First-principles data

| formula | case | functional | remark | result |
|---|---|---|---|---|
| CoF on Co/Si-terminated CoSi₂(110) | - | rev-vdW-DF2 | some starts fell apart, so it may be short-lived | Bader charge on the adsorbate (net) -0.14 e; adsorbate-induced work function change, one adsorbate per 1.21 nm² 0.55 eV; ω_max of the adsorbate (harmonic) 605 1/cm |
| SiH₃ on the (0001) surface of ruthenium precovered with 5.9 chlorine atoms per nm² | supercell area of 1.02 nm² | rev-vdW-DF2 | - | Bader charge on the adsorbate (net) 0.36 e; ΔWF on adsorption 0.03 eV; ω_max of the adsorbate (harmonic) 2164 1/cm |
| Hf(CH3)Cp2 adsorbed on Hf/N-terminated HfN(100) | - | rev-vdW-DF2 | - | Bader charge on the adsorbate (net) -0.30 e; adsorbate-induced work function change, one adsorbate per 1.54 nm² -0.28 eV; ω_max of the adsorbate (harmonic) 3173 1/cm |
| CH3CH(CH3)OH adsorbed on Mo(110) precovered with 1.1 PhMe per nm² | supercell area of 1.75 nm² | rev-vdW-DF2 | - | Bader charge on the adsorbate (net) -0.08 e; ΔWF on adsorption -0.37 eV; ω_max of the adsorbate (harmonic) 3369 1/cm |
| adsorbed H₂O on Ir(211) with preadsorbed CH₂CHCH₂ at 1.8 per nm² | supercell area of 1.09 nm² | rev-vdW-DF2 | - | Bader charge on the adsorbate (net) 0.07 e; ΔWF on adsorption -0.04 eV; ω_max of the adsorbate (harmonic) 3517 1/cm |
| CHCHCH on η2-CuAl(001) with mixed Al/Cu termination (cell axes ordered b < c < a) | - | rev-vdW-DF2 | - | Bader charge on the adsorbate (net) -1.85 e; adsorbate-induced work function change, one adsorbate per 1.23 nm² -0.09 eV; ω_max of the adsorbate (harmonic) 2985 1/cm |
| SiMe2(NMe2)2 adsorbed on bare wurtzite ZnO(10-10) | 0.75 intact molecules per nm² | r2SCAN+rVV10 | - | Bader charge on the adsorbate (net, positive for electron loss) 0.19 e; vacuum level shift upon adsorption -1.42 eV |
| H₂O adsorbed on (112)-oriented, Si-terminated tetragonal WSi₂ after prior adsorption of 14.5 O atoms/nm² | supercell area of 1.24 nm² | rev-vdW-DF2 | the surface itself rearranges; the layer rearranges into a higher form than its reference, and a lower one may exist; the layer has a lower arrangement that the search missed; may include a further rebuilding of the surface | Bader charge on the adsorbate (net) -0.03 e; ΔWF on adsorption -0.10 eV; ω_max of the adsorbate (harmonic) 3318 1/cm |
| atomic Cl adsorbed on Ni/Si-terminated NiSi(111) precovered with 3.5 N(CH3)2 per nm² | 1.16 nm² cell | rev-vdW-DF2 | - | Bader charge on the adsorbate (net) -0.74 e; ΔWF on adsorption 0.14 eV; ω_max of the adsorbate (harmonic) 263 1/cm |
| AlEt3 adsorbed on fluorinated β-Ga2O3(010), with 2.9 terminal F and 8.7 bridging F per nm² | 0.73 intact molecules per nm² | r2SCAN+rVV10 | partly dissociated, with a bond stretched by over 18%; the surface is metastable, as it has a lower form; at best metastable, as a reacted form is lower in r2SCAN+rVV10; a bond of the surface opens | Bader charge on the adsorbate (net, positive for electron loss) 0.55 e; vacuum level shift upon adsorption -1.06 eV |
| I adatom on Si-terminated PtSi(011) (b < a < c setting) with 4.4 PF₃ nm⁻² preadsorbed | supercell area of 1.58 nm² | rev-vdW-DF2 | the layer rearranges into a lower form than its reference; an adsorbed state may be short-lived; the search may have missed a lower arrangement of the layer | Bader charge on the adsorbate (net) -0.37 e; ΔWF on adsorption -0.13 eV; ω_max of the adsorbate (harmonic) 129 1/cm |
| SiH3(NMe2) adsorbed on fluorinated MgO(111), with 13.1 bridging F per nm² | 1.09 intact molecules per nm² | r2SCAN+rVV10 | - | Bader charge on the adsorbate (net, positive for electron loss) 0.03 e; vacuum level shift upon adsorption -0.11 eV |
| SiH₂I₂* on NbSi₂(101̄2) (Si-terminated) with 9.1 Cl per nm² pre-adsorbed | supercell area of 1.53 nm² | rev-vdW-DF2 | the surface itself rearranges; the layer rearranges into a lower form than its reference; it may split as it lands; the layer has a lower arrangement that the search missed; the search may have missed a lower arrangement of the layer; may include a further rebuilding of the surface | Bader charge on the adsorbate (net) 0.03 e; ΔWF on adsorption 0.08 eV; ω_max of the adsorbate (harmonic) 2208 1/cm |
| H₂O₂ on an otherwise clean Pd(111) surface | 0.95 intact molecules per nm² | r2SCAN+rVV10 | at best metastable, as a reacted form is lower in r2SCAN+rVV10 | Bader charge on the adsorbate (net, positive for electron loss) -0.01 e; adsorbate-induced work-function shift, Δφ 0.04 eV |
| SiHCl₃ adsorbed on silicon-terminated NiSi₂(111) after deposition of 15.6 at./nm² of silicon | supercell area of 1.15 nm² | rev-vdW-DF2 | - | Bader charge on the adsorbate (net) -0.05 e; ΔWF on adsorption -0.36 eV; ω_max of the adsorbate (harmonic) 2234 1/cm |
| CH3CHOH adsorbed on Rh(111) precovered with 3.0 PF3 per nm² | 1.01 nm² cell | rev-vdW-DF2 | - | Bader charge on the adsorbate (net) 0.01 e; ΔWF on adsorption -0.44 eV; ω_max of the adsorbate (harmonic) 3518 1/cm |
| HCOOH on clean In₀.₅Ga₀.₅As(110) | 0.69 intact molecules per nm² | r2SCAN+rVV10 | the alloy is an ordered stand-in | Bader charge on the adsorbate (net, positive for electron loss) -0.04 e; vacuum level shift upon adsorption -0.37 eV |
| CHCHCHCHCH* on Al-terminated NiAl(100) | - | rev-vdW-DF2 | - | Bader charge on the adsorbate (net) -3.48 e; adsorbate-induced work function change, one adsorbate per 1.0 nm² -0.16 eV; ω_max of the adsorbate (harmonic) 2969 1/cm |
| atomic I adsorbed on Al-terminated θ-CuAl₂(001) precovered with 21.9 Cu per nm² | supercell area of 1.46 nm² | rev-vdW-DF2 | the surface itself rearranges; the layer rearranges into a lower form than its reference; the layer is metastable | Bader charge on the adsorbate (net) -0.28 e; ΔWF on adsorption 0.13 eV; ω_max of the adsorbate (harmonic) 116 1/cm |
| ZnEt2 adsorbed on GaN(10-10), with one NH2 on each top Ga and one H on each top N | 1.01 intact molecules per nm² | r2SCAN+rVV10 | - | Bader charge on the adsorbate (net, positive for electron loss) -0.14 e; vacuum level shift upon adsorption 1.07 eV |
| adsorbed AlCl₂ on CoAl(110) (mixed Al/Co termination, P precoverage 5.5 nm⁻²) | supercell area of 0.91 nm² | rev-vdW-DF2 | the program warned about an electronic state | Bader charge on the adsorbate (net) 0.48 e; ΔWF on adsorption 0.36 eV; ω_max of the adsorbate (harmonic) 499 1/cm |
| Zr(NEtMe)4 adsorbed on Si(100)-(2×1), with one NH2 and one H on each dimer, and every NH2 on the same side of the row | 0.42 intact molecules per nm² | r2SCAN+rVV10 | - | Bader charge on the adsorbate (net, positive for electron loss) -0.01 e; vacuum level shift upon adsorption 0.12 eV |
| acetic acid adsorbed on bare amorphous Al2O3 | coverage 0.90 per nm², intact | r2SCAN+rVV10 | one small patch, and a learned potential made the glass; at best metastable, as a reacted form is lower in r2SCAN+rVV10 | Bader charge on the adsorbate (net, positive for electron loss) -0.06 e; vacuum level shift upon adsorption -0.84 eV |
| TaI5 adsorbed on Al-terminated Al3Ta(110) precovered with 5.0 C2H5 per nm² | 1.4 nm² cell | rev-vdW-DF2 | - | Bader charge on the adsorbate (net) -0.02 e; ΔWF on adsorption 0.22 eV; ω_max of the adsorbate (harmonic) 209 1/cm |